When Mo₂InGaO₈ (C2, #5) is calculated with GGA-PBEsol (remark: doubtful: the cell and its end members may not have kept one structure), the energy of mixing ΔE_mix (reference states: MoInO₄ and MoGaO₄, both in space group C2/c) is 44.22 meV atom⁻¹.
We ran GGA-PBEsol on a (100) film of Sc3SiN (about 9 Å thick (on the ordered crystal's own axes), with In for the outermost Sc) and found that its vacuum work function is 3.9 eV.
We ran GGA-PBEsol on titanium trialuminide (TiAl₃) (Fmmm, #69) and found that its DOS within ~0.4 eV of E_F is 0.461 states/eV per atom.
We ran MACE-MPA-0 (machine-learned potential) on La₂Y₂Sb₃Bi (I4/mmm, #139) and found that its atomic volume is 33 Å³/atom.